HSE06 run on CoC8O4F4·4H2O (P-1), (1 -1 0) surface, terminated by a half-occupied layer of O, with H beneath, from the bulk band edges finished: valence band maximum below the vacuum level = 6.65 eV
r²SCAN run on La11O24Y5 (C2), (1 1 0) surface, La3O4-terminated, with LaO2 beneath, from the bulk band edges finished: valence band maximum below the vacuum level = 4.03 eV
HSE06 run on PdS2O7 (P21/c), (12-1) surface, ending in half a plane of O over 2 O, half a plane of O and SO2, from the bulk band edges finished: valence band maximum below the vacuum level = 8.94 eV
HSE06 run on AgF8La2 (C2/m), (0 1 0) surface, F-terminated, with La beneath, from the bulk band edges finished: valence band maximum below the vacuum level = 8.28 eV
HSE06 run on BiSbTe3 (P21/m), (1 0 -1) surface, Te-terminated, with Te and Sb beneath, from the bulk band edges finished: valence band maximum below the vacuum level = 5.13 eV
HSE06 run on C3Cr2N6 (R-3c), (10-11) surface, N-terminated, with CN beneath, from the bulk band edges finished: valence band maximum below the vacuum level = 7.35 eV
HSE06 run on wurtzite TeZn (P63mc), (21-30) surface, TeZn-terminated, with TeZn beneath, from the bulk band edges finished: valence band maximum below the vacuum level = 5.56 eV; vs lab value: TeZn (F-43m): ionisation energy 5.79 eV
r2SCAN+U run on MnO5Se2 (C2/c), (1 1 -1) surface, O-terminated, with Se beneath, from the bulk band edges finished: valence band maximum below the vacuum level = 5.49 eV
r2SCAN+rVV10 run on AlAuSe2 (Ibam), (0 1 0) surface, Se-terminated, with AuAl beneath, from the bulk band edges finished: valence band maximum below the vacuum level = 4.98 eV
HSE06 run on B2Ba2CdO6 (C2/m), (2 0 -1) surface, O-terminated, with B beneath, from the bulk band edges finished: valence band maximum below the vacuum level = 7.01 eV
r²SCAN run on Mg2O4Si (P-3m1), (0001) surface, terminated by a half-occupied layer of Mg, with O beneath, from the bulk band edges finished: valence band maximum below the vacuum level = 4.50 eV
HSE06 run on LiAlSi2O6 (C2/c), (11-1) surface, ending in Li over O, from the bulk band edges finished: valence band maximum below the vacuum level = 8.94 eV